Calculated properties

Crystal, Symmetry, Case, Method, Remark, Lowest plasmon energy for the electric field along the most conductive direction or averaged over directions [eV]
BaCdGa3, I-4m2, -, "r2SCAN, for the best-conducting or the mean polarisation", above a zero of ε1 at 1.30 eV that is too damped to count, 11.34
tetragonal Zr₃As, P4₂/n, -, "r2SCAN, for the best-conducting or the mean polarisation", above a zero of ε1 at 1.30 eV that is too damped to count, 17.91
tetragonal ZnSiBi₂, P-4m2, -, "r2SCAN+rVV10, for the best-conducting or the mean polarisation", above a zero of ε1 at 0.32 eV that is too damped to count, 13.53
monoclinic PdGeTe₄, P2/m, -, "r2SCAN+rVV10, for the best-conducting or the mean polarisation", -, 17.84
hexagonal Pu₂Ga₃Al, P6₃/mmc, -, "r2SCAN, for the best-conducting or the mean polarisation", above a zero of ε1 at 0.91 eV that is too damped to count, 14.32
La3Ga3Al, C2/m, -, "r2SCAN+rVV10, for the best-conducting or the mean polarisation", above a zero of ε1 at 0.64 eV that is too damped to count, 12.62
hexagonal Y₃Si₅, P-62c, -, "r2SCAN, for the best-conducting or the mean polarisation", above a zero of ε1 at 0.57 eV that is too damped to count, 15.66
Nd6Zn5, I4/mmm, "wavelength: 633, thickness: 10", "PBEsol, for the best-conducting or the mean polarisation", above a zero of ε1 at 1.24 eV that is too damped to count, 12.06